Computed values

RPBE gives diffusion of In along the Ir(111)–α-quartz SiO2(0001) coincidence boundary, SiO2 being O-terminated (13:4 supercell match, relative rotation 13.9°, with the strain (-0.4% and -0.4%) applied to SiO2) (remark: the same calculation in r2SCAN missed its lab check; an idealized interface; metastable, as the host can rebuild around the defect; may depend on the cell's width) a migration barrier of the In interstitial or interstitialcy (along [-101]) of 1.47 eV and a migration barrier of the In interstitial or interstitialcy (along [1-21]) of 1.47 eV.